{"compound": "Ir(111) with adsorbed CH3CHC", "method": "rev-vdW-DF2", "nearest surface Ir distance from adsorbate C [Å]": 2.00, "longest C-C bond length in the adsorbate [Å]": 1.50, "intramolecular C–H bond length of the adsorbed species [Å]": 1.10}